Computed values

We ran HSE12+SOC on a (001) film of ZrAg4 (about 14 Å thick ({110} on the underlying cubic axes), with Cd for the outermost Ag) and found that its density of electronic states g(E) within roughly 0.2 eV on either side of the Fermi level is 0.410 states/eV per atom. When W substituting for In in AgInSe2 (R-3m) (1 in 7) is calculated with MS-B86bl (remark: doubtful: it includes the strain energy of another functional's geometry), the substitution energy E_sub is 2.0 eV.